Computed values

A two-dimensional structure of GaInS₂ (P-3m1) (3 monolayers) was studied in r2SCAN+D3(BJ), where its energy of cleavage equals 0.27 J/m2.

Within PBE+D3(BJ), a two-dimensional structure of β-HfNBr (2 monolayers) is found to have an energy of cleavage of 0.32 J/m2.

A two-dimensional structure of Sb₂S₃ (R-3m) (2 monolayers) was studied in PET-OMAD-S+D3(BJ) (machine-learned potential), where its energy of cleavage equals 0.59 J/m2.

A sheet of C (Fmmm) (1 layer) was studied in vdW-DF2, where its energy of cleavage equals 0.41 J/m2.

Within MACE-MPA-0+D3(BJ) (machine-learned potential), a sheet of Nb2O5 (P21/m) (2 layers) is found to have an energy of cleavage of 0.49 J/m2.

Within PET-MAD-S 1.6+D3(BJ) (machine-learned potential), a two-dimensional structure of GaS (R-3m) (2 monolayers) is found to have an energy of cleavage of 0.34 J/m2.

A two-dimensional structure of Sn₂S₃Se (Cm) (layer number N = 1) was studied in PBE+D3(BJ), where its energy of cleavage equals 0.33 J/m2.

A two-dimensional structure of Nb₂S₅ (Pmmn) (2 monolayers) was studied in r2SCAN+rVV10, where its energy of cleavage equals 0.25 J/m2.

A sheet of Bi2Sb4Te9 (C2/m) (2 layers) was studied in PBE+D3(BJ), where its energy of cleavage equals 0.46 J/m2.

A two-dimensional structure of 1T-FeCl₂ (P-3m1) (4 monolayers) was studied in rev-vdW-DF2, where its energy of cleavage equals 0.25 J/m2.

Within DFT (LDA), a sheet of 2H-SnS2 (P-3m1) (2 layers) is found to have an energy of cleavage of 0.17 J/m2.

A two-dimensional structure of TiS₂ (P-3m1) (2 monolayers) was studied in DFT (LDA), where its energy of cleavage equals 0.40 J/m2.